Relaxed structures from a DFT study of the recoil ejection of Hf from the surface of amorphous HfO2 with 6.7 OH per nm², then modified (OH replaced by Cl: 3.3 per nm²)

They can include metastable forms, forms that only their symmetry keeps from distorting, and reference structures, such as a clean host or a free molecule. Many lattices were held, and may come from another functional. Learned potentials proposed many of the starting structures, and made any amorphous part.

A slab (4 Cl, 10 H, 28 Hf and 59 O atoms), relaxed in r2SCAN with the first 49 atoms held:
101
Lattice="11.0452 0 0 -0.3012 10.8186 0 0 0 27.3" pbc="T T F"
H 3.936 6.808 2
O 4.147 7.473 2.655
H 0.503 1.544 3.021
H 2.618 3.776 3.005
O 1.034 0.885 3.479
O 1.971 3.436 3.627
H 6.892 8.544 3.691
O 1.544 9.102 3.87
O 9.528 8.735 4.066
Hf 3.057 7.979 4.209
H 4.377 10.627 4.22
O 2.018 6.307 4.3
O 4.565 9.685 4.312
O 6.901 8.257 4.61
Hf -0.088 9.996 4.559
O 10.165 4.413 4.75
Hf 2.333 1.742 4.914
O 4.261 1.958 4.916
Hf 1.026 4.792 4.981
H 6.879 6.044 4.958
O 9.872 0.572 5.287
O 6.962 5.309 5.578
O 7.571 2.533 5.751
Hf 8.725 8.243 5.782
O 1.72 0.124 5.932
Hf 5.617 9.168 6.042
O 1.548 3.061 6.13
Hf 8.717 4.309 6.109
O 3.958 7.954 6.117
Hf 5.618 2.347 6.356
O 9.403 6.454 6.39
O 10.53 9.066 6.431
O 5.564 0.263 6.567
Hf 8.797 1.012 6.78
O 7.66 9.826 6.836
O 0.983 5.385 6.872
O 5.046 4.194 6.951
O 6.887 7.56 6.973
O 9.74 2.813 7.215
Hf 6.206 5.764 7.69
O 1.466 8.172 7.661
Hf 0.733 10.249 7.7
Hf -0.152 6.857 7.828
Hf 0.517 3.438 7.92
O 7.726 4.499 7.956
O 4.279 2.079 8.061
O 6.846 1.814 8.203
Hf 3.387 7.977 8.179
O 5.192 9.052 8.168
O 9.952 0.177 8.269
O 0.968 1.467 8.311
O 4.172 6.153 8.348
Hf 5.185 0.342 8.65
O 10.297 5.084 8.631
O 2.808 10.218 8.564
Hf 7.336 8.7 8.736
Hf 4.034 3.969 8.833
O 9.362 8.091 8.776
O 2.059 4.051 9.188
O 6.747 6.86 9.403
O 6.687 10.446 9.527
Hf 7.43 3.176 9.574
O 5.813 4.35 9.604
O 0.444 9.84 9.721
Hf 10.771 1.057 9.986
O 0.394 6.922 9.957
O -0.044 3.142 10.086
O 2.975 8.157 10.222
O 8.84 1.753 10.267
O 4.463 0.206 10.587
O 3.819 2.811 10.613
Hf 10.318 5.118 10.609
Hf 2.312 10.163 10.622
Hf 10.046 8.551 10.673
O 8.314 4.69 10.805
O 1.667 1.153 10.882
O 7.872 8.637 10.866
O 6.495 1.883 10.99
Hf 7.893 0.224 11.147
Hf 1.847 3.221 11.163
O 3.479 5.354 11.191
Hf 7.468 6.538 11.214
Hf 2.06 6.739 11.339
O 9.559 10.466 11.288
O 9.479 6.797 11.614
O 0.942 5.058 11.71
Hf 4.751 1.755 11.945
O 0.939 8.613 11.957
O 6.081 6.161 12.511
O 3.145 3.189 12.934
H 6.591 3.505 12.884
Hf 4.455 5.165 12.935
H 0.904 8.921 12.874
Cl 0.092 2.515 12.964
O 5.632 3.416 12.956
O 3.021 6.831 13.154
Cl 2.996 10.743 13.173
Cl 6.724 0.078 13.302
H 2.691 2.975 13.765
H 2.912 7.225 14.026
Cl 4.214 5.187 15.331
